Relaxed structures from a DFT study of interstitial O near the interface of amorphous Al2O3 on amorphous InGaZn4O7

They can include metastable forms and reference structures, such as a clean host or a free molecule. Learned potentials proposed many of the starting structures, and made any amorphous part.

A periodic cell (Al52Ga11In11O156Zn44, charge -2), relaxed in r2SCAN:
274
Lattice="11 0 0 0 11 0 0 0 25.5228" pbc="T T T"
Al 3.628 1.353 0.04
Zn 3.565 4.407 0.064
Zn 0.55 1.324 0.194
O 5.519 3.904 0.187
O 8.568 7.753 0.163
Al 10.683 4.584 0.353
Zn 2.227 6.981 0.411
Zn 5.086 8.638 0.384
Ga 6.651 0.498 0.525
Zn 10.512 7.91 0.493
O 7.015 9.731 0.576
In 7.559 5.808 0.68
O 3.209 8.85 0.806
O 5.993 7.205 1.422
Zn 8.625 2.281 1.462
O 2.993 5.613 1.452
O 3.967 1.856 1.697
O 10.433 1.536 1.822
O 6.869 1.359 2.128
O 7.762 3.957 2.067
O 10.873 4.472 2.13
O 0.881 7.596 2.122
In 7.759 8.44 2.108
In 5.699 3.2 2.282
Zn 4.46 6.532 2.4
O 8.63 6.557 2.516
Zn 1.362 5.691 2.61
Zn 2.382 8.892 2.658
Zn 10.764 10.874 2.8
O 9.566 9.347 2.909
Ga 3.06 0.938 3.048
O 1.698 10.671 2.968
Zn 0.353 2.766 3.136
O 4.855 4.888 3.324
In 8.931 4.811 3.638
Zn 10.501 7.7 3.592
O 6.964 9.581 3.618
O 3.819 7.922 3.658
O 2.176 2.425 3.77
O 4.407 10.97 3.826
Zn 6.287 0.659 3.872
O 5.489 2.555 4.362
Zn 5.304 8.974 4.442
O 1.994 5.457 4.456
O 10.201 3.343 4.638
Ga 8.643 10.036 4.556
In 3.44 3.799 4.703
O 10.306 0.14 4.77
Zn 5.725 5.742 4.824
O 0.925 8.318 4.907
O 9.96 6.263 4.966
Zn 2.617 7.295 5.104
O 7.719 0.518 5.252
O 7.552 5.054 5.262
Zn 0.951 10.241 5.331
Zn 4.277 0.443 5.732
In 0.365 4.806 5.696
O 6.298 7.345 5.655
O 8.909 8.592 5.659
Zn 9.472 1.615 5.859
Ga 8.098 6.849 5.941
O 4.654 4.681 6.113
O 2.444 0.143 6.181
In 6.471 3.239 6.204
O 5.332 9.847 6.183
O 1.772 3.472 6.537
In 10.669 7.91 6.673
O 3.349 7.781 6.845
Zn 6.759 10.952 6.91
Zn 1.494 1.548 6.984
O 5.283 1.534 6.955
O 8.317 2.645 7.008
Zn 5.281 8.172 7.183
O 0.568 6.109 7.372
O 0.729 9.512 7.395
O 10.685 1.442 7.582
Zn 2.726 9.586 7.572
O 8.897 6.973 7.684
Zn 4.605 4.887 8.013
Zn 2.322 6.749 8.134
O 6.165 3.787 8.267
Ga 1.759 3.744 8.404
Zn 9.613 2.869 8.543
Zn 4.248 1.306 8.58
Zn 0.026 10.828 8.643
O 7.415 0.166 8.652
O 6.283 8.594 8.727
O 2.48 2.09 8.827
Zn 7.02 2.114 8.789
O 2.875 5.048 8.892
Zn 10.085 5.688 8.909
O 3.855 10.38 8.932
O 0.229 3.957 9.35
In 8.277 8.322 9.295
O 8.669 4.479 9.453
Zn 6.903 5.183 9.562
O 5.117 5.949 9.567
O 2.263 7.893 9.636
O 9.624 9.861 9.629
Zn 5.742 10.305 9.879
O 5.55 1.422 10.064
O 8.634 2.051 10.143
O 10.423 7.029 10.268
Zn 5.603 7.6 10.334
O 1.108 10.981 10.273
Ga 8.443 0.205 10.363
O 7.484 6.92 10.642
In 2.82 9.664 10.716
Zn 3.776 5.136 10.777
In 2.123 1.73 10.94
Ga 1.112 7.263 10.911
O 7.239 10.048 11.148
Ga 8.476 3.621 11.226
Zn 0.426 4.435 11.338
O 4.657 8.864 11.34
O 3.652 3.259 11.393
O 6.608 3.957 11.43
Zn 10.707 9.862 11.39
Ga 5.346 2.535 11.461
O 1.876 5.761 11.799
O 3.39 0.355 11.867
O 9.651 4.907 11.931
Zn 9.001 6.893 11.864
O 9.514 0.256 12.025
O 1.217 8.759 11.978
O 0.613 2.635 12.061
O 4.571 5.922 12.527
O 9.482 8.607 12.677
Ga 10.127 1.746 12.907
O 8.47 2.6 12.944
Zn 6.416 5.343 12.902
Zn 7.989 9.826 12.935
Zn 4.836 7.956 13.011
O 5.569 1.671 13.197
Al 2.926 5.941 13.336
Al 4.019 0.579 13.46
O 7.998 6.216 13.681
Zn 0.15 8.475 13.686
Zn 9.787 5.35 13.876
O 3.053 7.595 13.871
Zn 1.417 2.791 14.124
Ga 7.129 2.41 14.176
Zn 4.312 3.222 14.19
O 6.326 8.336 14.166
O 0.133 1.179 14.268
O 3.053 1.725 14.28
O 2.77 4.46 14.269
O 6.227 4.046 14.413
O 0.12 6.715 14.381
O 4.227 10.048 14.365
O 10.626 3.772 14.473
O 7.264 10.657 14.588
O 1.279 9.659 14.799
Al 7.556 7.337 15
Al 2.874 8.938 14.96
Al 5.809 9.783 15.232
Al 0.394 0.024 15.493
O 7.814 1.881 15.83
Al 8.155 0.171 16.005
O 4.377 5.702 16.043
O 8.858 7.972 15.973
O 9.763 10.474 16.003
Al 5.911 4.774 16.105
Al 0.357 6.683 16.112
O 4.617 3.241 16.198
Al 10.787 3.854 16.177
Al 2.941 4.502 16.18
O 1.518 3.307 16.306
O 6.853 6.365 16.291
O 1.916 6.018 16.384
O 5.37 0.213 16.552
O 3.192 8.486 16.613
O 10.124 5.49 16.668
O 6.228 8.905 16.722
O 0.978 0.589 16.972
O 7.408 4.165 17.035
Al 9.763 8.998 16.991
O 0.352 8.219 17.087
Al 4.864 1.798 17.154
O 9.88 2.901 17.28
Al 3.465 6.48 17.442
Al 1.65 2.032 17.533
Al 8.531 5.437 17.542
Al 7.995 2.562 17.552
O 7.743 10.955 17.749
Al 6.415 7.475 17.809
Al 1.94 8.684 17.84
O 3.305 1.551 17.981
O 3.208 4.664 18.024
Al 6.061 10.238 17.969
O 6.193 2.328 18.26
O 5.013 6.6 18.47
O 7.757 6.617 18.634
O 2.472 7.27 18.701
O 9.537 9.45 18.71
O 2.168 10.076 18.868
O 1.11 2.927 18.968
O 8.812 1.887 19.103
Al 10.207 3.09 19.119
O 9.159 4.581 19.119
O 6.033 8.846 19.128
Al 8.942 0.128 19.248
O 5.07 0.125 19.329
Al 3.31 0.357 19.28
Al 2.535 4.169 19.535
Al 5.741 3.097 19.756
O 6.443 4.688 20.095
O 1.152 5.308 20.085
Al 5.189 5.936 20.087
Al 10.024 8.497 20.091
O 3.949 3.069 20.179
Al 8.181 5.63 20.17
O 0.744 8.415 20.233
O 10.694 0.269 20.313
Al 2.034 6.979 20.371
O 9.374 6.978 20.496
Al 1.182 10.154 20.468
Al 5.059 8.641 20.589
O 7.772 10.819 20.584
O 3.585 5.568 20.685
Al 6.109 0.328 20.827
O 2.471 0.407 20.846
O 10.52 3.054 20.97
O 3.335 8.344 21.029
O 5.934 2.044 21.179
O 5.858 7.152 21.218
Al 0.559 4.392 21.438
Al 10.747 1.454 21.693
O 9.52 9.188 21.666
O 5.321 9.995 21.678
Al 4.304 2.601 21.893
O 8.355 5.56 22.048
O 2.161 3.785 22.071
O 1.842 6.644 22.175
Al 9.037 7.305 22.209
Al 8.417 10.494 22.252
O 0.957 10.074 22.423
Al 3.284 5.328 22.533
Al 2.355 0.315 22.634
O 9.242 1.142 22.555
O 3.973 1.141 22.83
Al 2.994 8.064 22.788
O 4.715 4.066 22.851
O 1.073 1.626 22.958
O 10.774 4.838 22.982
O 7.637 7.947 23.018
O 6.859 0.305 23.06
Al 5.982 7.213 23.098
O 4.219 6.812 23.204
O 10.441 7.5 23.301
O 7.55 3.377 23.416
Al 8.948 4.591 23.356
Al 10.625 9.31 23.415
Al 5.09 10.56 23.405
O 3.279 9.832 23.516
Al 7.906 1.66 23.582
Al 0.821 6.365 23.686
Al 1.646 3.271 23.79
O 8.983 9.952 23.92
Al 6.044 4.219 24.023
O 2.274 5.095 24.119
O 5.757 8.859 24.105
O 6.551 5.877 24.221
O 1.943 7.867 24.257
Al 7.708 8.896 24.563
O 3.026 2.753 24.778
Al 2.127 9.568 25.033
O 5.054 0.402 25.107
O 0.391 3.162 25.111
O 9.073 4.733 25.137
O 0.303 9.534 25.134
O 8.029 1.482 25.305
O 0.336 6.157 25.449
O 2.179 0.333 25.46

A periodic cell (Al52Ga11In11O156Zn44), relaxed in r2SCAN:
274
Lattice="11 0 0 0 11 0 0 0 25.5228" pbc="T T T"
Zn 3.574 4.405 0.048
Al 3.629 1.362 0.051
Zn 0.557 1.333 0.196
O 5.524 3.9 0.182
O 8.563 7.758 0.183
Al 10.687 4.587 0.354
Zn 2.259 6.968 0.37
Zn 10.521 7.906 0.431
Zn 5.092 8.646 0.387
Ga 6.66 0.513 0.519
O 7.019 9.743 0.593
In 7.563 5.825 0.666
O 3.212 8.845 0.799
Zn 8.624 2.323 1.437
O 2.994 5.606 1.447
O 6.013 7.206 1.447
O 3.95 1.881 1.714
O 10.426 1.559 1.835
O 6.881 1.377 2.132
O 7.75 3.999 2.071
O 10.847 4.478 2.146
O 0.869 7.604 2.085
In 7.746 8.462 2.129
In 5.692 3.197 2.284
Zn 4.463 6.518 2.391
Zn 1.353 5.706 2.579
O 8.706 6.614 2.585
Zn 2.352 8.895 2.627
Zn 10.71 10.897 2.801
Ga 3.039 0.95 3.049
O 9.532 9.365 2.975
O 1.663 10.677 3.037
Zn 0.327 2.781 3.165
O 4.854 4.873 3.341
Zn 10.466 7.663 3.504
In 8.928 4.821 3.646
O 3.786 7.906 3.625
O 6.948 9.585 3.674
Zn 6.316 0.618 3.847
O 2.151 2.43 3.807
O 4.404 10.978 3.805
O 5.485 2.499 4.394
O 1.935 5.467 4.449
Zn 5.245 8.962 4.436
Ga 8.647 10.008 4.626
O 10.178 3.362 4.704
In 3.403 3.846 4.682
O 10.271 0.163 4.798
Zn 5.716 5.754 4.849
O 0.908 8.354 4.823
O 9.932 6.305 5.057
Zn 2.596 7.3 5.073
Zn 1.009 10.303 5.207
O 7.543 5.013 5.279
O 7.667 0.441 5.374
O 6.33 7.386 5.586
Zn 4.301 0.562 5.672
In 0.356 4.823 5.747
O 8.893 8.64 5.848
Zn 9.415 1.587 5.909
Ga 8.104 6.848 5.93
O 2.448 0.25 6.13
O 4.646 4.642 6.111
In 6.446 3.237 6.187
O 5.023 9.768 6.199
O 1.827 3.591 6.624
In 10.746 7.931 6.58
O 3.262 7.731 6.831
Zn 6.617 10.798 6.904
O 5.399 1.463 7.035
Zn 1.518 1.653 6.962
O 8.195 2.483 7.162
Zn 5.338 8.163 7.255
O 0.555 6.157 7.436
O 0.783 9.51 7.377
Zn 2.845 9.627 7.367
O 10.698 1.509 7.542
O 8.7 6.834 7.748
Zn 4.68 5.109 7.991
O 6.255 4.035 8.233
Zn 2.34 6.782 8.207
O 6.674 9.574 8.398
Ga 1.98 3.824 8.494
O 5.585 6.754 8.539
Zn 0.013 10.841 8.531
Zn 4.254 1.19 8.577
Zn 9.715 2.866 8.561
O 2.54 2.079 8.771
Zn 7.001 2.345 8.818
Zn 7.294 5.591 8.892
O 3.836 10.302 8.919
Zn 10.241 5.712 8.959
O 3.1 5.122 9.092
In 8.265 8.468 9.114
O 0.403 3.976 9.41
O 8.798 4.452 9.411
O 9.467 10.1 9.566
O 2.341 7.681 9.848
O 5.697 1.373 9.939
O 8.585 2.005 10.078
Zn 5.646 10.212 10.08
O 1.098 10.921 10.144
O 10.43 7.125 10.271
O 7.498 7.037 10.412
Zn 5.481 7.264 10.405
In 2.788 9.568 10.652
Ga 8.54 0.31 10.758
In 2.102 1.655 10.84
Ga 1.086 7.2 11.076
Ga 8.431 3.645 11.167
Zn 3.462 5.063 11.233
O 4.719 8.826 11.244
Zn 10.726 9.782 11.2
O 3.638 3.147 11.278
O 7.188 10.257 11.279
Ga 5.367 2.459 11.412
O 6.606 3.875 11.395
Zn 0.395 4.366 11.387
Zn 8.942 6.942 11.731
O 3.272 0.246 11.815
O 9.618 4.931 11.907
O 4.919 6.12 11.941
O 1.161 8.779 12.007
O 9.806 0.235 12.1
O 0.724 2.591 12.101
O 1.697 5.717 12.054
O 9.371 8.655 12.6
O 8.567 2.536 12.824
Zn 6.469 5.326 12.777
Ga 10.25 1.763 12.919
Zn 4.642 7.811 13.001
Zn 7.696 9.58 13.027
O 5.378 1.608 13.064
Al 3.963 0.528 13.371
O 8.008 6.33 13.552
Zn 10.966 8.721 13.678
Zn 9.81 5.473 13.816
O 2.906 7.506 13.871
Zn 1.639 2.867 14.11
Al 1.911 5.956 14.057
O 6.259 8.325 14.074
Zn 4.571 3.049 14.197
O 3.055 1.671 14.307
O 3.02 4.432 14.254
O 0.559 4.491 14.263
O 0.203 6.898 14.349
O 4.162 10.008 14.31
O 6.332 4.126 14.398
O 0.042 1.616 14.538
Ga 7.871 3.054 14.473
O 7.204 10.579 14.633
O 1.218 9.836 14.708
Al 2.775 8.958 14.878
O 9.26 4.088 14.989
Al 7.531 7.374 14.95
Al 5.721 9.783 15.24
Al 0.359 0.183 15.516
O 7.837 1.889 15.906
O 8.902 8.009 15.858
O 9.742 10.54 15.94
Al 8.089 0.177 15.991
Al 10.758 3.908 15.982
O 4.413 5.707 16.025
O 1.951 6.04 16.02
Al 5.972 4.816 16.102
O 4.672 3.248 16.198
Al 3.058 4.415 16.179
O 6.835 6.407 16.22
Al 0.351 6.776 16.157
O 1.544 3.316 16.263
O 3.133 8.495 16.534
O 5.34 0.189 16.554
O 6.183 8.872 16.697
O 10.277 5.57 16.78
Al 9.743 9.06 16.942
O 0.969 0.598 17.029
O 0.366 8.319 17.03
O 7.435 4.207 17.064
Al 4.913 1.789 17.166
O 9.967 3.005 17.273
Al 3.487 6.526 17.379
Al 1.656 2.065 17.523
Al 8.056 2.596 17.578
Al 8.674 5.383 17.592
O 7.733 10.901 17.736
Al 6.443 7.457 17.783
Al 1.945 8.743 17.82
O 3.327 1.584 17.954
O 3.124 4.746 17.957
Al 6.055 10.211 17.964
O 6.239 2.338 18.265
O 5.02 6.583 18.424
O 7.805 6.6 18.573
O 2.414 7.256 18.604
O 9.55 9.451 18.677
O 2.217 10.095 18.863
O 8.889 1.871 19.044
O 1.17 2.946 18.971
Al 10.28 3.103 19.101
O 6.035 8.819 19.112
Al 8.953 0.118 19.231
O 9.182 4.563 19.166
O 5.086 0.13 19.318
Al 3.33 0.399 19.27
Al 2.544 4.199 19.508
Al 5.772 3.115 19.756
O 3.974 3.112 20.134
O 6.46 4.714 20.081
O 1.152 5.318 20.069
Al 5.197 5.953 20.07
Al 10.03 8.514 20.076
Al 8.184 5.641 20.174
O 0.755 8.427 20.183
O 10.706 0.258 20.303
Al 2.035 6.987 20.327
O 9.353 7.007 20.482
Al 1.202 10.165 20.454
O 3.58 5.593 20.637
Al 5.068 8.656 20.584
O 7.781 10.834 20.573
Al 6.117 0.344 20.828
O 2.477 0.441 20.829
O 10.559 3.042 20.952
O 3.334 8.351 20.983
O 5.932 2.061 21.172
O 5.866 7.161 21.203
Al 0.581 4.388 21.427
Al 10.76 1.447 21.684
O 9.535 9.2 21.661
O 5.326 10.004 21.673
Al 4.286 2.63 21.871
O 8.372 5.57 22.049
O 2.193 3.783 22.055
O 1.846 6.655 22.146
Al 9.039 7.316 22.204
Al 8.423 10.503 22.246
O 0.981 10.07 22.398
O 9.251 1.148 22.547
Al 3.294 5.348 22.514
Al 2.37 0.33 22.616
O 3.983 1.159 22.812
O 4.725 4.092 22.829
Al 2.985 8.083 22.756
O 6.864 0.319 23.05
O 1.081 1.626 22.96
O 10.796 4.827 22.974
O 7.64 7.954 23.018
Al 5.984 7.227 23.093
O 4.22 6.839 23.172
O 10.445 7.504 23.298
O 7.561 3.39 23.411
Al 8.965 4.593 23.35
Al 10.633 9.32 23.392
Al 5.096 10.581 23.402
O 3.283 9.852 23.508
Al 7.915 1.672 23.573
Al 0.83 6.367 23.666
Al 1.652 3.277 23.782
O 8.986 9.956 23.916
Al 6.048 4.226 24.012
O 2.289 5.106 24.102
O 5.767 8.874 24.113
O 6.538 5.891 24.226
O 1.948 7.876 24.237
Al 7.71 8.904 24.565
O 3.028 2.752 24.771
Al 2.134 9.576 25.024
O 5.059 0.42 25.111
O 0.401 3.168 25.118
O 9.078 4.742 25.137
O 0.309 9.548 25.113
O 8.035 1.495 25.3
O 0.351 6.15 25.437
O 2.187 0.33 25.512

A periodic cell (Al52Ga11In11O156Zn44, charge -2), relaxed in r2SCAN:
274
Lattice="11 0 0 0 11 0 0 0 25.5228" pbc="T T T"
Al 3.631 1.363 0.027
Zn 3.571 4.412 0.046
Zn 0.558 1.333 0.192
O 5.521 3.894 0.175
O 8.567 7.756 0.17
Al 10.689 4.587 0.346
Zn 2.243 6.983 0.38
Zn 5.086 8.638 0.37
Ga 6.661 0.509 0.515
Zn 10.519 7.907 0.45
O 7.027 9.742 0.572
In 7.566 5.818 0.666
O 3.21 8.853 0.787
O 2.981 5.61 1.437
O 5.995 7.201 1.426
Zn 8.619 2.308 1.452
O 3.945 1.869 1.693
O 10.422 1.549 1.819
O 6.874 1.362 2.128
O 7.745 3.984 2.061
O 10.845 4.473 2.134
O 0.86 7.602 2.09
In 7.735 8.451 2.11
In 5.683 3.19 2.283
Zn 4.451 6.516 2.391
O 8.665 6.588 2.55
Zn 1.343 5.702 2.583
Zn 2.351 8.906 2.624
Zn 10.721 10.879 2.792
O 9.523 9.356 2.93
Ga 3.028 0.949 3.036
O 1.66 10.684 2.955
Zn 0.311 2.771 3.155
O 4.821 4.862 3.322
Zn 10.453 7.67 3.528
In 8.906 4.814 3.646
O 3.766 7.905 3.613
O 6.924 9.585 3.628
O 2.139 2.431 3.775
O 4.373 10.982 3.812
Zn 6.274 0.627 3.86
O 5.51 2.509 4.361
O 1.92 5.464 4.446
Zn 5.259 8.918 4.441
Ga 8.612 10.012 4.578
O 10.152 3.339 4.681
In 3.371 3.831 4.701
O 10.242 0.157 4.763
Zn 5.689 5.718 4.84
O 0.855 8.341 4.848
O 9.92 6.271 5.013
Zn 2.557 7.315 5.064
O 7.649 0.432 5.349
O 7.527 5.011 5.276
Zn 0.905 10.264 5.306
O 6.281 7.365 5.554
Zn 4.244 0.465 5.705
In 0.333 4.801 5.736
O 8.866 8.605 5.737
Zn 9.393 1.58 5.894
Ga 8.05 6.848 5.913
O 2.392 0.195 6.147
O 4.637 4.616 6.099
In 6.423 3.211 6.191
O 5.087 9.751 6.175
O 1.798 3.546 6.58
In 10.658 7.886 6.615
O 3.212 7.781 6.804
Zn 6.624 10.81 6.913
O 5.353 1.448 6.998
Zn 1.507 1.627 6.986
O 8.171 2.452 7.15
Zn 5.289 8.172 7.274
O 0.504 6.122 7.415
O 0.664 9.515 7.359
O 10.674 1.492 7.525
Zn 2.72 9.6 7.453
O 8.705 6.897 7.712
Zn 4.679 5.084 8.009
O 6.252 4.026 8.215
Zn 2.319 6.763 8.157
O 6.681 9.611 8.419
Ga 1.965 3.815 8.474
O 5.575 6.756 8.534
Zn 4.25 1.179 8.576
Zn 9.707 2.853 8.554
Zn 10.962 10.851 8.565
O 2.534 2.072 8.76
Zn 7.003 2.353 8.832
O 3.048 5.148 8.927
Zn 7.279 5.592 8.908
O 3.813 10.296 8.902
Zn 10.243 5.683 8.989
In 8.229 8.473 9.162
O 0.388 3.942 9.399
O 8.784 4.44 9.37
O 9.443 10.101 9.596
O 2.25 7.767 9.742
O 5.69 1.37 9.925
O 8.58 2 10.075
Zn 5.642 10.197 10.104
O 1.095 10.929 10.135
O 10.424 7.114 10.267
O 7.479 7.018 10.423
Zn 5.418 7.172 10.425
In 2.788 9.571 10.665
Ga 8.534 0.319 10.801
In 2.096 1.661 10.844
Ga 1.106 7.201 11.04
Ga 8.427 3.642 11.162
O 4.704 8.789 11.226
Zn 10.72 9.777 11.216
O 3.64 3.144 11.268
O 7.176 10.273 11.316
Ga 5.374 2.459 11.405
O 6.603 3.888 11.377
Zn 0.392 4.379 11.397
Zn 8.944 6.939 11.748
O 3.293 0.255 11.797
O 9.599 4.922 11.88
Zn 3.489 4.893 12.033
O 4.959 6.124 12.039
O 1.176 8.775 11.992
O 9.836 0.261 12.1
O 0.712 2.598 12.085
O 1.653 5.746 12.075
O 9.384 8.678 12.571
O 8.542 2.518 12.811
Zn 6.528 5.325 12.817
Ga 10.244 1.791 12.94
O 5.404 1.604 13.041
Zn 4.648 7.829 13.038
Zn 7.704 9.566 13.049
Al 3.977 0.546 13.366
O 8.021 6.379 13.545
Zn 10.977 8.739 13.675
Zn 9.83 5.477 13.808
O 2.897 7.526 13.877
Zn 1.654 2.888 14.081
O 3.141 4.526 14.112
Al 1.858 5.968 14.097
O 6.264 8.329 14.109
Zn 4.574 3.019 14.217
O 3.064 1.647 14.317
O 0.576 4.551 14.305
O 4.179 10.011 14.286
O 6.352 4.125 14.415
O 0.235 6.98 14.407
Ga 7.883 3.049 14.479
O 10.98 1.657 14.575
O 1.22 9.89 14.69
O 7.217 10.571 14.655
Al 2.765 8.992 14.859
O 9.219 4.1 14.993
Al 7.559 7.381 14.955
Al 5.72 9.777 15.245
Al 0.373 0.23 15.517
O 7.83 1.88 15.923
Al 10.763 3.916 15.902
O 8.886 8.081 15.867
Al 8.107 0.175 16.002
O 2.001 6.057 16.05
O 9.77 10.576 15.986
Al 3.114 4.452 16.134
Al 6.002 4.824 16.106
O 4.478 5.733 16.084
O 1.616 3.347 16.241
O 4.686 3.257 16.199
Al 0.382 6.772 16.179
O 6.951 6.388 16.261
O 3.142 8.571 16.518
O 5.346 0.187 16.556
O 6.14 8.855 16.717
O 10.267 5.596 16.777
Al 9.774 9.078 16.944
O 1.018 0.619 17.024
O 7.411 4.194 17.117
O 0.381 8.321 17.057
Al 4.929 1.795 17.155
O 10.019 3.01 17.246
Al 3.533 6.507 17.411
Al 1.692 2.103 17.485
Al 8.64 5.419 17.531
Al 8.097 2.61 17.564
O 7.736 10.877 17.745
Al 6.468 7.465 17.807
Al 1.97 8.763 17.798
O 3.35 1.599 17.962
O 3.17 4.747 17.963
Al 6.055 10.205 17.958
O 6.247 2.302 18.281
O 5.042 6.63 18.484
O 7.818 6.608 18.608
O 2.445 7.28 18.601
O 9.574 9.454 18.689
O 2.21 10.097 18.876
O 8.924 1.866 19.021
O 1.202 2.953 18.963
Al 10.31 3.117 19.054
O 9.196 4.562 19.131
O 6.105 8.842 19.142
Al 8.954 0.116 19.214
O 5.069 0.103 19.317
Al 3.32 0.407 19.26
Al 2.561 4.195 19.491
Al 5.783 3.109 19.748
O 3.985 3.112 20.144
O 6.475 4.702 20.096
O 1.178 5.328 20.06
Al 5.223 5.948 20.093
Al 10.052 8.505 20.075
Al 8.22 5.629 20.152
O 0.774 8.426 20.214
O 10.719 0.258 20.319
Al 2.059 6.996 20.32
O 9.405 6.985 20.489
Al 1.211 10.168 20.458
Al 5.095 8.653 20.577
O 7.796 10.857 20.575
O 3.602 5.594 20.651
Al 6.119 0.335 20.791
O 2.489 0.44 20.838
O 10.568 3.055 20.929
O 3.362 8.348 20.987
O 5.937 2.045 21.169
O 5.882 7.163 21.224
Al 0.591 4.396 21.407
Al 10.764 1.465 21.669
O 9.533 9.194 21.654
O 5.351 10.005 21.672
Al 4.301 2.621 21.867
O 8.378 5.568 22.04
O 2.195 3.79 22.053
O 1.86 6.657 22.143
Al 9.05 7.313 22.196
Al 8.438 10.514 22.239
O 0.991 10.069 22.417
O 9.261 1.162 22.549
Al 3.299 5.345 22.509
Al 2.373 0.334 22.623
O 3.988 1.161 22.823
O 4.731 4.083 22.83
Al 3.003 8.078 22.753
O 1.083 1.636 22.948
O 10.803 4.827 22.962
O 7.656 7.944 23.023
O 6.882 0.311 23.073
Al 5.995 7.223 23.095
O 4.229 6.829 23.185
Al 8.971 4.593 23.34
O 10.454 7.503 23.292
O 7.565 3.388 23.408
Al 10.642 9.315 23.394
Al 5.11 10.578 23.393
O 3.301 9.842 23.498
Al 7.923 1.671 23.577
Al 0.84 6.369 23.66
Al 1.65 3.283 23.771
O 9.002 9.958 23.909
Al 6.052 4.222 24.011
O 2.289 5.108 24.097
O 5.774 8.868 24.103
O 6.548 5.883 24.225
O 1.956 7.875 24.231
Al 7.721 8.907 24.555
O 3.027 2.761 24.764
Al 2.137 9.575 25.006
O 5.061 0.414 25.105
O 0.402 3.169 25.109
O 9.083 4.742 25.125
O 0.314 9.537 25.118
O 8.039 1.498 25.303
O 2.185 0.338 25.448
O 0.35 6.153 25.43
